First-principles data

| crystal | symmetry | theory | remark | ΔH_mix relative to BaCdTiSe4 (P21/m) and BaCaTiSe4 (P21/m) [meV atom⁻¹] |
|---|---|---|---|---|
| Ba2 Ca1 Cd1 Se8 Ti2 | Pm, monoclinic | PBEsol | doubtful: the cell and its end members may not have kept one structure | 19.48 |